Computed values

Formula	Functional	Remark	Result
NbAs(103) (I41md) grown on Sr2Ge(001) (Pnma)	r²SCAN+rVV10	-	shortest film–substrate distance 2.51 Å; interface dipole barrier 2.51 eV
CsCuO(010) (Cmcm) with a Ba4As2O(101) (I4/mmm) overlayer, fit 3	r²SCAN+rVV10 with HSE06 band edges	-	ΔE_v (film relative to the substrate) 1.51 eV; ΔE_c (film relative to the substrate) 0.452 eV
ZrSiO4(110) (I41/amd) grown on SiO2(101) (I-42d)	r²SCAN+rVV10	-	shortest film–substrate distance 1.68 Å
Nb3Au(100) (Pm-3n) grown on LuIr2(100) (Fd-3m)	r²SCAN+rVV10	-	separation work 5.47 J m-2; shortest film–substrate distance 2.71 Å; work function of the film minus that of the substrate -0.949 eV
TaN(10-10) (P-6m2) grown on Co2MnGe(100) (Fm-3m)	r²SCAN+rVV10	-	separation work 3.52 J m-2; shortest film–substrate distance 1.85 Å; work function of the film minus that of the substrate 1.23 eV
YxBi1−xScO3 (x = 0.5)/Ba0.5Ca0.5Zr0.25Hf0.75O3 grown on SrZr0.75Sn0.25O3(001)	a dielectric-dependent hybrid + SOC	this method failed a lab check: barrier for electrons	ΔE_c (second layer relative to the first layer) 0.562 eV
ZnSe(110) (F-43m) with a LaCuOSe(100) (P4/nmm) overlayer, fit 2	r²SCAN+rVV10 with HSE06 band edges	-	ΔE_v (film relative to the substrate) 0.681 eV; ΔE_c (film relative to the substrate) 0.964 eV
BaSe(100) (Fm-3m) grown on CdZnTe2(100) (P-4m2) [zincblende (110)]	r²SCAN+rVV10	-	separation work 0.334 J m-2; shortest film–substrate distance 2.82 Å; interface dipole barrier -1.38 eV